r²SCAN gives HfRu2Cu (space group P4/mmm) a bulk modulus of 221 GPa. HISS predicts that PtCo4Ni3 (space group Pmm2) has a theoretical band gap of 0.00 eV. MVS predicts that CrNi$_{6}$As (space group P4/mmm) (in the CrNi$_{6}$Sb lattice) (remark: doubtful: the cells may be in different spin or electronic states, so their differences needn't come from the stated change) has a net moment of 0.82 μB/atom. r²SCAN+D3(BJ) gives WSeTe (space group P$\bar{1}$) (C2/m ordering) a volume of 23.8 Å³/atom. OFR2 gives SnGeAs$_{2}$ (space group I$\bar{4}$2d) an energy of formation of 0.15 eV/atom. r²SCAN-L predicts that Sr2IrInO6 (space group C2/m) (+1.5% biaxial strain in the (001) plane) has a density of states within about 0.2 eV of the Fermi level of 0.455 states/eV per atom, a spin polarisation near the Fermi level of -98.79 % and a largest spin moment on one atom of 1.055 μB. rVV10 gives SnTiMoS6 (space group P3m1) an energy of formation of -0.82 eV/atom. MACE-MPA-0 (machine-learned potential) predicts that Mn13CoIr2 (space group P4/mmm) has a lowest optical phonon at the zone centre (negative if imaginary) of -47.53 cm⁻¹. DD-RSH-CAM predicts that GdYO4 (space group Cm) (on the lattice of LuYO4) has a largest spin moment on one atom of 6.922 μB. PBEsol gives CdBe7S5Se3 (space group P3m1) an energy of formation of -0.88 eV/atom. HSE06 predicts that SrIr$_{2}$B$_{2}$ (space group Fddd) has a theoretical band gap of 0.00 eV. r²SCAN predicts that CaZr$_{2}$Pt$_{3}$ (space group P4/mmm) has a volume of 20.1 Å³/atom. PBEsol gives Ca$_{2}$AuCu$_{4}$As$_{3}$ (space group P$\bar{4}$m2) (+2.4% (001) biaxial strain) a density of states within about 0.2 eV of the Fermi level of 0.341 states/eV per atom and a mean in-plane stress, positive in tension of 2.275 GPa. PET-OMAD-S (machine-learned potential) gives Cu$_{2}$HgPbS$_{3}$Se (space group Cm) a bulk modulus of 63 GPa. rVV10 predicts that beta-krypton difluoride (at 2 GPa) has a theoretical band gap of 2.20 eV. r²SCAN+D3(BJ) gives Ga$_{7}$AlTe$_{3}$Se$_{5}$ (space group P3m1) a theoretical band gap of 0.97 eV. PBEsol predicts that Mn$_{2}$FeCo (space group Amm2) (+1% biaxial (001) strain at constant perpendicular cell length) has a density of states within about 0.2 eV of the Fermi level of 1.338 states/eV per atom, an energy relative to the unstrained cell of 4.457 meV/atom and a mean in-plane stress, positive in tension of 6.936 GPa. r²SCAN+D3(BJ) gives Bi4S3Te3 (space group Cm) (-1.5% biaxial strain in the (0001) plane) a longest distance from Te to its first shell of neighbours of 3.010 Å and a strain normal to the (0001) plane of 1.600 %. r²SCAN gives Pb$_{3}$ZnHg$_{2}$Te$_{6}$ (space group Cmmm) a density of 8.238 g/cm³, a mean distance to the nearest neighbour of 2.947 Å, a lattice constant a of 6.412 Å, a lattice constant b of 18.25 Å, a lattice constant c of 6.387 Å and a mean distance from the Zn site to its 6 nearest neighbours of 3.031 Å. r²SCAN predicts that Y$_{2}$BiO$_{2}$ (space group I4/mmm) has a volume of 20.2 Å³/atom. r²SCANh predicts that NaAgIn$_{2}$Se$_{4}$ (space group Aem2) (remark: doubtful: it includes the strain energy of another functional's geometry) has an energy relative to the I-4 order of 45.91 meV/atom. r²SCAN gives Cd$_{6}$S$_{2}$SeTe$_{3}$ (space group Cm) a hole mass (harmonic mean over directions) of 0.237 m_e. RPA@r²SCAN gives SiO2 (space group I41/amd) an energy relative to the Pa-3 structure of -307.1 meV/atom. HSE06 gives double perovskite barium indium niobate a theoretical smallest direct gap of 5.270 eV.